Simulation summary

Within r2SCAN meta-GGA, CdSnGeO2Br2 [#8] (remark: doubtful: it includes the strain energy of another functional's geometry) is found to have a mixing enthalpy with respect to C2/m CdSn2O2Br2 and C2/m CdGe2O2Br2 of 1.788 meV per atom.